[RPBE ΔSCF on r²SCAN+rVV10 geometries] Ir(111), with a quarter layer of O in fcc hollows (2×2), surface Ir atom (bonded to H and 12 Ir; 3.5 Å below the adsorbate-free surface's top heavy atom) beside reacted Ta(NMe2)5 (split into C10H28N5Ta (on Ir and O) and 2 × H (on Ir)), coverage 0.98 per nm² (remark: its lab check passed, but had no case like this; other products may be lower): Ir 4f7/2 binding energy (referenced to the Fermi level, calibrated to one measured line) = 60.79 eV, Ir 4f7/2 BE shift from the substrate signal = -0.02 eV